HfSeTe [P3m1], two-dimensional structure, 1 layer thick by optB88-vdW → work function 4.92 eV
(010) W<sub>6</sub>C<sub>5</sub> surface [C2/m], t<sub>film</sub> = 9.1 Å by r2SCAN+rVV10 → work function 4.77 eV
(100) ZrNiSi<sub>2</sub> surface [Pmn2<sub>1</sub>], t<sub>film</sub> = 9.6 Å by GGA-PBEsol → work function 4.11 eV
In3Ga3S2Se4, Cl substituting for S (next to 2 Ga and 1 In) in a sheet, 25% Cl by PBE+D3 → work function 4.05 eV
Ga2SbAs [P4mm], sheet, 2 layers by PBE+D3(BJ) (remark: doubtful) → work function 4.91 eV
(001) FeSi-type CrSi surface, t<sub>film</sub> = 4.5 Å by r²SCAN (remark: doubtful) → work function 4.65 eV [experiment: CrSi (P213): work function 3.47 eV (298 K)]
(11-20) Hf<sub>2</sub>P<sub>2</sub>S surface [P-3m1], t<sub>film</sub> = 3.8 Å by revPBE → work function 4.36 eV
(111) Pd<sub>3</sub>Li surface [Pm-3m], t<sub>film</sub> = 9.0 Å by r²SCAN → work function 4.65 eV
ordered GeTe<sub>0.5</sub>S<sub>0.5</sub>Se, two-dimensional structure by GGA-PBEsol → work function 5.33 eV
(10-10) Ru surface, t<sub>film</sub> = 4.7 Å by r²SCAN → work function 4.91 eV [experiment: work function 4.6 eV (single crystal, (10-10) face, recommended from several methods)]
(110) TaRu<sub>2</sub>Al surface [P4/mmm], t<sub>film</sub> = 6.6 Å by GGA-PBEsol → work function 4.93 eV
rutile VO2 [P42/mnm], (100) surface, 11.3 Å film by LDA → work function 6.03 eV [experiment: VO2 (P21/c): work function 4.81 eV]